First-principles data

optB88-vdW predicts that TaNb2Ni2Al7 intermetallic (space group No. 8) (+2% (100) biaxial strain) has a density of states within about 0.4 eV of the Fermi level of 0.637 states/eV per atom.
HSE06+D3(BJ) gives C20H20F6O4PS12 (space group No. 2) (at 6 GPa) a density of states within about 0.4 eV of the Fermi level of 0.046 states/eV per atom.
WC gives Cr2Cu2SbS6 (space group C2/m) (spins up-up-down) a density of states within about 0.4 eV of the Fermi level of 0.192 states/eV per atom, a spin polarisation near the Fermi level of 11.13 %, a largest spin moment on one atom of 2.823 μB and an energy relative to the parallel start of 123.5 meV per Cr atom.
r2SCAN predicts that Sc8MnCu2 intermetallic (space group No. 12) has a density of states within about 0.4 eV of the Fermi level of 0.907 states/eV per atom.
HSEsol gives PbSn2HgSe4 (lead tin mercury selenide) (space group No. 65) (remark: doubtful) a density of states within about 0.4 eV of the Fermi level of 0.110 states/eV per atom.
LDA gives Ag2 Co1 Ge1 Se4 (space group No. 31) (↑↓↑↓ spin order) (remark: doubtful: this method may have relaxed the cell to another structure than the given one) a density of states within about 0.4 eV of the Fermi level of 0.578 states/eV per atom, a largest spin moment on one atom of 1.531 μB and an energy relative to the parallel start of -22.82 meV per Co atom.
r2SCAN predicts that Mo4Rh8Co3Ni intermetallic (space group No. 8) (+1% (010) biaxial strain) has a density of states within about 0.4 eV of the Fermi level of 0.715 states/eV per atom, a spin polarisation near the Fermi level of -1.98 % and a largest spin moment on one atom of 1.693 μB.
OFR2 predicts that FeRuN4 (iron ruthenium nitride) (space group No. 18) has a density of states within about 0.4 eV of the Fermi level of 0.687 states/eV per atom.
MN15-L predicts that B1 In2 N2 Sb1 (space group No. 156) has a density of states within about 0.4 eV of the Fermi level of 0.122 states/eV per atom.
r2SCAN gives Pd2AgCu3 intermetallic (space group No. 139) (I4/mmm atomic arrangement with 67% mixed pairs) a density of states within about 0.4 eV of the Fermi level of 0.262 states/eV per atom and an energy relative to the P4/mmm order of -7.664 meV/atom.
r2SCAN+SOC predicts that Sn4Ta4TeSe3 (space group I4mm) (-1% biaxial strain in the (001) plane) has a density of states within about 0.4 eV of the Fermi level of 0.431 states/eV per atom.
HSEsol predicts that Fe5Co6Ga (space group Cmmm) (+0.75% shear strain between [001] and [010]) has a density of states within about 0.4 eV of the Fermi level of 0.134 states/eV per atom, a spin polarisation near the Fermi level of 80.63 % and a largest spin moment on one atom of 3.236 μB.